DFT results

the aqueous conversion of [Ti(C6H11NO4)(OH)2] (distorted octahedral, singlet, ligand bound by 1 alcohol O, 1 alcohol OH, 1 amine N and 1 carboxyl O, protonated at coordinated alcohol O) to [Ti(C6H10NO4)(OH)(H2O)] (octahedral, singlet, ligand bound by 2 alcohol O, 1 amine N and 1 carboxyl O) (balanced by liquid water; ligand, in any protonation state: bicinate) was studied in PBE0-D3(BJ)/SMD//B3LYP-D4 with no outer waters (remark: not checked against measurements), where its standard Gibbs energy change at 25 °C equals 1.8 kJ/mol.

Within r2SCAN-D4/SMD//B3LYP-D4 with no outer waters, the aqueous conversion of [RuF4(OH)2]²⁻ (octahedral, triplet) to [RuF4(OH)2]²⁻ (octahedral, singlet) (remark: not checked against measurements) is found to have a standard Gibbs energy change at 25 °C of 86.0 kJ/mol.

the aqueous conversion of [VO(C3H2O4)(OH)(H2O)2] (distorted octahedral, singlet, ligand bound by 2 carboxyl O) to [VO2(C3H3O4)(H2O)2] (trigonal bipyramidal, singlet, ligand bound by 1 carboxyl O, protonated at carboxyl O) (balanced by liquid water; ligand, in any protonation state: malonate) was studied in PBE0-D3(BJ)/SMD//B3LYP-D4 with no outer waters (remark: not checked against measurements), where its standard Gibbs energy change at 25 °C equals 3.0 kJ/mol.

Within ωB97M-V/SMD//B3LYP-D4 with no outer waters, the aqueous conversion of [Al(C6H4NO2)(H2O)4]²⁺ (octahedral, singlet, ligand bound by 1 carboxyl O and 1 ring N) to [Al(C6H5NO2)(OH)(H2O)4]²⁺ (octahedral, singlet, ligand bound by 1 carboxyl O, protonated at ring N) (balanced by liquid water; ligand, in any protonation state: picolinate) (remark: not checked against measurements) is found to have a standard Gibbs energy change at 25 °C of 21.9 kJ/mol.

Within PBE0-D3(BJ)/SMD//B3LYP-D4 with no outer waters, the aqueous conversion of [CoF5(OH)]³⁻ (octahedral, quintet) to [CoF5(OH)]³⁻ (octahedral, singlet) (remark: not checked against measurements; a species may have a lower form) is found to have a standard Gibbs energy change at 25 °C of 43.3 kJ/mol.

Within ωB97M-V/SMD//B3LYP-D4 with 12 explicit outer waters and a learned potential's vibrations, the aqueous conversion of [RuOF5]⁻ (octahedral, singlet) to [RuOF5]⁻ (octahedral, triplet) (remark: not checked against measurements; unsure by about 10 kJ/mol; a closed shell was kept, though an open one is lower) is found to have a standard Gibbs energy change at 25 °C of 31.0 kJ/mol.

Within ωB97M-V/SMD//B3LYP-D4 with no outer waters, the aqueous conversion of [Ru(C5H8NO4)(OH)(H2O)3]⁺ (octahedral, doublet, ligand bound by 1 amine N and 1 carboxyl O, protonated at carboxyl O) to [Ru(C5H7NO4)(H2O)3]⁺ (octahedral, doublet, ligand bound by 1 amine N and 2 carboxyl O) (balanced by liquid water; ligand, in any protonation state: L-glutamate) (remark: not checked against measurements) is found to have a standard Gibbs energy change at 25 °C of -6.0 kJ/mol.

the aqueous conversion of [NbO(HPO4)(OH)2(H2O)]⁻ (octahedral, singlet, ligand bound by 2 phosphoryl O, protonated at phosphoryl O) to [NbO(H2PO4)(OH)3(H2O)]⁻ (octahedral, singlet, ligand bound by 1 phosphoryl O, protonated at phosphoryl O ×2) (balanced by liquid water; ligand, in any protonation state: phosphate) was studied in ωB97M-V/SMD//B3LYP-D4 with 12 explicit outer waters and a learned potential's vibrations (remark: not checked against measurements; unsure by about 10 kJ/mol), where its standard Gibbs energy change at 25 °C equals 1.0 kJ/mol.

the aqueous conversion of [MoO3Cl]⁻ (tetrahedral, singlet) to [MoO2Cl(OH)2(H2O)]⁻ (octahedral, singlet) (balanced by liquid water) was studied in ωB97M-V/SMD//B3LYP-D4 with 12 explicit outer waters and a learned potential's vibrations (remark: not checked against measurements; unsure by about 10 kJ/mol), where its standard Gibbs energy change at 25 °C equals 3.0 kJ/mol.

the aqueous conversion of [Ce(HPO4)(H2O)8]⁺ (tricapped trigonal prismatic, doublet, ligand bound by 1 phosphoryl O, protonated at phosphoryl O) to [Ce(HPO4)(H2O)6]⁺ (capped trigonal prismatic, doublet, ligand bound by 1 phosphoryl O, protonated at phosphoryl O) (balanced by liquid water; ligand, in any protonation state: phosphate) was studied in LC-ωPBE-D3(BJ)/SMD//B3LYP-D4 with no outer waters (remark: not checked against measurements), where its standard Gibbs energy change at 25 °C equals -1.1 kJ/mol.

the aqueous conversion of [Mn(H2O)6]²⁺ (octahedral, sextet) to [Mn(H2O)5]²⁺ (trigonal bipyramidal, sextet) (reaction balanced with liquid water) was studied in LC-ωPBE-D3(BJ)/SMD//B3LYP-D4 with no outer waters (remark: not checked against measurements), where its standard Gibbs energy change at 25 °C equals 13.6 kJ/mol.

Within ωB97M-V/SMD//B3LYP-D4 with 12 explicit outer waters and a learned potential's vibrations, the aqueous conversion of [LaCl2(H2O)7]⁺ (tricapped trigonal prismatic, singlet) to [LaCl2(H2O)6]⁺ (dodecahedral, singlet) (reaction balanced with liquid water) (remark: not checked against measurements; unsure by about 10 kJ/mol; a species often fell apart among outer waters) is found to have a standard Gibbs energy change at 25 °C of 12.0 kJ/mol.